Computed values

formula; symmetry; case; functional; remark; result
tetragonal SrTiO3; I4/mcm; W on Ti's site, charge +1, spin 1/2, about C1 symmetry, nucleus: Ti with 6 O at 1.88 to 2.02 Å, 3.92 Å from the atom with the most spin; PBEsol on HSE06 geometries; "hardly checked against measurements for such a metal; much of the isotropic part may be the PAW potential's error; some of the distortion may be the host's own; the orbital term is left out, and may be large"; ⁴⁷Ti isotropic hyperfine coupling constant 3.98 MHz
amorphous GaZnO_x (Ga/Zn = 1/2); -; "O atom (neighbours Zn at 1.93 Å (which has 4 O), Zn at 1.98 Å (4 O), Zn at 2.00 Å (4 O), Zn at 2.02 Å (4 O); 3.18 Å from the defect) at an O vacancy (charge +1; the missing O was bonded to 1 Ga and 2 Zn; nearest metals Ga at 1.6 Å, Zn at 1.9 Å, Zn at 2.1 Å, Ga at 2.9 Å and Zn at 3.4 Å)"; r2SCAN; "not checked against measurements; a learned potential made the glass; this form is never the stable one in HSE06"; "isotropic ¹⁷O hyperfine constant a_iso -28.3 MHz; smallest-magnitude ¹⁷O A-tensor principal component -19.2 MHz; intermediate-magnitude ¹⁷O A-tensor principal component -19.3 MHz; principal ¹⁷O HFCC (largest in magnitude) -46.5 MHz"
the reaction Ni(CH2CHCH2)(Cp)* → Ni(CH2CHCH2)* + (Cp)* on Al/Ni-terminated NiAl(110) precovered with 2.1 CH3CH(CH2)CH3 per nm²; -; 0.94 nm² cell; harmonic transition-state theory on RPBE//rev-vdW-DF2; "DFT didn't follow the whole path; may be too fast, as any rise to the separated fragments isn't counted"; log10 γ (reaction probability per gas-phase collision with the surface, no blocking by the layer, 300 °C) -22.3
a 5-atom Re cluster on bare rutile TiO2(110); -; lowest form found, unreacted with the surface; r2SCAN+rVV10; "this method missed its lab check; rests on an intact structure that is metastable against reacting with the surface; depends on the slab's thickness"; "island binding energy per atom with respect to well-separated adatoms (> 0 if bound) 2.44 eV; dissociation energy for loss of one atom as an isolated adatom 3.23 eV"
amorphous SiO2 film surface carrying 4.1 fluorine atoms per nm²; -; "etch step (*O)SiF3 + H(g) → *O• + SiHF3(g) (H• breaking the last Si-O back bond, from the Si side; once the site has reacted with 2 HF), site with one Si atom initially bonded to three F (1.56, 1.57, 1.57 Å) and one O (1.60 Å), 1.45 nm² surface cell"; r2SCAN+rVV10; "not checked against measurements; one patch of a glass that a learned potential made; one site of one small amorphous model; the surface is metastable, as it has a lower form"; E_ads before reaction (negative = bound) -0.09 eV
(0001) face of beta-Si3N4 carrying 6.0 NH2 sites and 6.0 NH sites per nm²; -; "band of the scissor of NH2 bonded to Hf and Si (mixed with the scissor of NH2 bonded to Hf; 3 modes per cell) at the reacting site before the step N-HfCl(NH2)2* + NH3 → N-Hf(NH2)3* + HCl (earlier: HfCl4 binds at N-H and loses Cl as HCl, then NH3 replaces the grafted group's Cl with NH2, releasing HCl (twice)), 1.5 nm² supercell"; PBEsol; such values missed their lab check in r2SCAN+rVV10; intensity-weighted centroid of the harmonic frequencies 1499 cm^-1
interstitial Sn in amorphous Zr41Si11N48; -; largest interstitial voids as initial sites, relaxed, arithmetic mean over sites; r2SCAN; "this method missed its lab check; a learned potential made the glass; other atoms move most in some hops; single hops understate the barrier to diffusion"; "minimum migration energy for one hop 1.23 eV; solution energy at the transition state of the lowest-barrier hop (bulk Sn reference) 2.46 eV"
diamond (Fd-3m) with Sb on 1.56% of the C sites (2.8×10²¹ cm⁻³); -; periodic array of neutral dopants, at the undoped r2SCAN lattice, no spin-orbit coupling; HSE06 on r2SCAN geometries; not checked against measurements; "doping-induced shift of the lowest VBM-derived level -1.782 eV; VBM spectral weight (lowest split component) 8 %; dopant-induced energy shift of the second-lowest-lying state split from the valence-band edge 0.142 eV; SW of the 2nd-lowest VBM sublevel 88 %"
beta-Ga2O3; C2/m; Fe on Ga's site next to interstitial H, on the Ga site with 6 O neighbours at a mean 2.00 Å, net spin 4 μB at charge +2 and 5 μB at charge +1; HSE06; "the pair isn't bound at some charges; the host also self-traps holes; from an extrapolated curve; such barriers missed their lab check, and real ones can be far lower"; Marcus barrier for hole capture in charge state +1 0.14 eV
hydroxyl-terminated α-Al2O3(0001) (15.3 μ-OH/nm²); -; "band of the Hf-O stretch of O bonded to C and Hf (mixed with the motion of the slab's own bonds; skeletal bend at Al bonded to six O; 2 modes per cell) at the reacting site after the step O-H* + Hf(OMe)4 → O-Hf(OMe)3* + MeOH, 1.4 nm² supercell"; PBEsol; the product may have lower forms; d_avg of the bonds involved in the stretching mode 1.999 Å
aqueous oxidation of the Si-B bond of SiH2(OH)-BH3⁻ (a cluster model of boron-doped silicon) by ClO⁻; -; concerted oxidation with 3 additional explicit waters, etchant concentration 1 mol L⁻¹; PBE0-D3(BJ)/SMD//B3LYP-D4; "this method missed its lab check; continuum solvation is poor at so high a charge; only the oxidant's O transfer was searched, and its Cl transfer may be much faster"; "Gibbs energy of activation at 25 °C taken as the largest increase from the reactants or any preceding minimum 77.3 kJ/mol; log10 of the pseudo-first-order Eyring rate constant per bond in s⁻¹ at 25 °C and 1 mol/L etchant -0.8"
zinc-blende GaAs; F-43m; B on Ga's site next to Sn on Ga's site, charge +1, Cs symmetry, local vibrational mode: the 3rd highest of 3; RPBE at r2SCAN's lattice; -; harmonic frequency calculated in the 64-atom host supercell with one k-point 489 cm^-1
CCHCHC/Pt(111) adsorption system; -; -; r2SCAN+rVV10//rev-vdW-DF2; the same calculation in rev-vdW-DF2 missed its lab check; E_form using CH4 gas and H2 gas as references 4.60 eV
4H-SiC; P63mc, #186; As-Al pair (As_{Si}–Al_{Si}), 4H polytype, charge 0, on the Si site with 4 C at 1.89 to 1.90 Å and the Si site with 4 C at 1.88 to 1.89 Å, atom: Al with 4 C at 1.97 to 1.99 Å, part of the defect; HSE06 ΔSCF on r2SCAN geometries; such values missed their lab check, which had only other elements; Al 2p binding energy minus that of aluminum substituting for silicon in charge state -1 0.43 eV
amorphous In-Ga-Zn oxide (In:Ga:Zn = 1:3:2); -; Ga atom (bonded to 4 O at 1.79 to 1.90 Å), defect-free, quenched sample 8; r2SCAN with semicore states; "such values missed their lab check; a learned potential made the glass"; ⁷¹Ga C_Q -23.4 MHz
gas-phase metathesis SiH(CH3)2(N(CH3)2) + AlH3 → SiH2(CH3)(N(CH3)2) + AlH2(CH3); -; -; ωB97M-V//ωB97X-D3(BJ); -; "Eckart transmission coefficient for the highest-energy transition state at 100 °C 1; Eckart transmission coefficient for the highest-energy transition state at 200 °C 1; Eckart transmission coefficient for the highest-energy transition state at 300 °C 1; Eckart transmission coefficient for the highest-energy transition state at 400 °C 1"
amorphous In-Zn oxide (In:Zn = 1:5); -; "O atom (neighbours Zn at 2.01 Å (which has 4 O), Zn at 2.02 Å (4 O), In at 2.07 Å (4 O), Zn at 2.13 Å (5 O); 2.55 Å from the defect) at an O vacancy (charge 0; the missing O was bonded to 3 In and 2 Zn; nearest metals In at 1.5 Å, Zn at 2.2 Å, Zn at 2.3 Å, In at 2.6 Å and In at 2.6 Å), 1 eV broadening, energy scale calibrated to ZnO's measured peak"; r2SCAN with half a core hole; "such values missed their lab check; a learned potential made the glass"; "oxygen K-edge photoabsorption onset (defined by σ reaching 0.25 Mb) 531.00 eV; intensity-weighted mean energy of the O K-edge absorption (528–548 eV) 538.20 eV; photon energy at the only peak of the oxygen K-edge X-ray absorption spectrum 536.6 eV"
RhCl3* on Si-precovered Rh(111), 9.9 Si nm⁻²; -; 1.01 nm² surface supercell; rev-vdW-DF2; "this method missed its lab check on clean surfaces; a bond is so stretched that an adsorbate may be little more than its pieces; it may split as it lands"; adsorption energy E_ads (negative = bound) -6.55 eV
interstitial Zr in amorphous Ta75Si25; -; largest interstitial voids as initial sites, relaxed, arithmetic mean over sites; RPBE on r2SCAN geometries; "not checked against measurements; a learned potential made the glass"; dissolution energy relative to bulk Zr 1.49 eV
freestanding (101)-oriented Hf0.5Zr0.5O2 thin film 8 cation layers thick, cut from the ferroelectric orthorhombic Pca2_1 phase; -; P ∥ c, alternating Hf/Zr planes, ε_biaxial = -3%, clean; r2SCAN+rVV10; "not checked against measurements; it may have no barrier to the lower form; only metastable; the k-mesh can miss a band edge"; "IP of the P+ surface 4.34 eV; VBM depth below the vacuum level of the negative polar face 6.84 eV; EA of the positively polarized surface 1.72 eV; electron affinity of the negative polar surface 4.22 eV; calculated band gap (counting any surface states) 2.62 eV"
oxidative addition reaction PtCl2(CO)2 + HF → PtHCl2F(CO)2 in the gas phase; -; -; ωB97X-D3(BJ); -; "entropy of activation at 298 K with respect to the free reactants (singlet channel, 1 bar standard state) -126.4 J/(mol K); change in zero-point energy on going from the free reactants to the singlet transition state -3.5 kJ/mol"
wurtzite GaN; -; F-Fe pair (F_{i}–Fe_{Ga}), charge -1, spin 5/2, about Cs symmetry, nucleus: N with 3 Ga at 1.94 to 1.95 Å and 1 Fe at 1.98 Å, 1.98 Å from the atom with the most spin; DD-PBE0 on HSE06 geometries; -; "a_iso(¹⁴N) 4.27 MHz; ¹⁴N dipolar HFCC A_dip (A∥ = A_iso + 2A_dip) 0.69 MHz; ¹⁴N nuclear quadrupole coupling constant -1.12 MHz; net spin within the atom's Voronoi cell 0.133 electrons"
amorphous Ga-Zn oxide (Ga:Zn = 1:1); -; "O atom (bonded to 2 Ga and 1 Zn; 3.74 Å from the defect) at an O vacancy (charge 0; the missing O was bonded to 1 Ga and 2 Zn; nearest metals Ga at 1.4 Å, Zn at 1.5 Å, Zn at 1.8 Å, Ga at 3.3 Å and Ga at 3.4 Å)"; LAK on r2SCAN geometries; "such values missed their lab check; a learned potential made the glass"; ¹⁷O quadrupolar coupling constant C_Q 4.92 MHz
amorphous In-Ga-Zn-O (In:Ga:Zn = 3:1:2); -; "In atom (bonded to 6 O; 3.51 Å from the defect) at an O vacancy holding one H (charge -1; as H on metal; the missing O was bonded to 1 In and 3 Zn; nearest metals Zn at 1.7 Å, Zn at 1.9 Å, In at 2.0 Å, Zn at 2.1 Å and Zn at 3.3 Å)"; r2SCAN; "such values missed their lab check, which had only other elements; a learned potential made the glass; it may ionize in a larger cell; metals trap two of the electrons, and in HSE06 such forms are almost never as stable as charge +1"; "indium-115 quadrupolar coupling C_Q -340 MHz; quadrupolar asymmetry parameter η_Q 0.58"
fluorinated monoclinic HfO2(-111), with 18.3 F per nm²; -; "surface F atom (bonded to 2 Hf; 0.3 Å below the adsorbate-free surface's top heavy atom; one of 2 alike) beside intact adsorbed Hf(NEtMe)4, coverage 0.76 per nm²"; r2SCAN+rVV10; "the surface is metastable, as it has a lower form; a bond of the surface opens"; "min. F-Hf bond distance 2.14 Å; F-Hf bond length (max) 2.16 Å"
zinc-blende ZnS; -; V_{S}-mediated N_{S} diffusion, path: the lowest for long-range travel, charge +1; r2SCAN; not checked against measurements; "lowest principal value of the elastic dipole difference, saddle point minus orientation-averaged ground state (positive = expansive) -6.0 eV; second-largest eigenvalue of the migration dipole tensor P_sad − ⟨P_gs⟩, ground state averaged over its orientations, positive sign for dilation 3.8 eV; largest eigenvalue of ΔP_ij = P_ij(saddle) − ⟨P_ij(ground state)⟩ averaged over orientations (positive for lattice expansion) 8.5 eV"
freestanding rutile-type SnO2 (P42/mnm) nanosheet with (110) faces and a thickness of 4 cation layers; -; (2×1) surface cell of 43 Å², 2 HF adsorbed per side; one-shot HSE06 on r2SCAN+rVV10 orbitals and geometries; "not checked against measurements; sensitive to the arrangement of H; the k-mesh can miss a band edge"; bulk-referenced electron affinity (average of the two surfaces) 6.53 eV
wz-BeO; -; stress-free, uniform polarization reversal through the layered hexagonal structure; r2SCAN+rVV10; the band's highest image may be no saddle; "V/N_cation at the transition state 15.01 Å³; c/a ratio at the transition state 1.756; calculated band gap (at the transition state) 7.07 eV"
α-Ga2O3 (R-3c) with H on 2.08% of the O sites (1.3×10²¹ cm⁻³); -; periodic array of neutral dopants, at the undoped r2SCAN lattice, no spin-orbit coupling; HSE06 on r2SCAN geometries; not checked against measurements; E_F − E_C (undoped host with the same number of electrons in jellium) 1.335 eV
Zr; P63/mmc, #194; Be interstitial (Be_{i}); r2SCAN; not checked against measurements; dissolution energy of Be, referenced to bulk Be 1.40 eV
amorphous InZnO_x (In/Zn = 1/2); -; "Zn atom (bonded to 4 O; 3.32 Å from the defect) at interstitial H (charge -1; as a hydroxyl; nearest metals Zn at 2.7 Å, In at 2.7 Å, Zn at 2.8 Å, Zn at 3.1 Å and Zn at 3.1 Å)"; LAK on r2SCAN geometries; "such values missed their lab check; a learned potential made the glass; it may ionize in a larger cell; metals trap two of the electrons, and in HSE06 such forms are almost never as stable as charge +1; includes a lasting rearrangement of the glass; the sign means little, as η is near 1"; ⁶⁷Zn NQCC (C_Q) -10.6 MHz
the reaction ZrCp2Cl2* + Si* → ZrCp2Cl* + SiCl* on Si-terminated ZrSi2(021) (axes c < a < b); -; -; optB88-vdW//rev-vdW-DF2; "the same calculation in rev-vdW-DF2 missed its lab check; the barrier may be far too high, as the path may not begin at the reactant's lowest pose"; barrier height from the separately adsorbed reactants 0.79 eV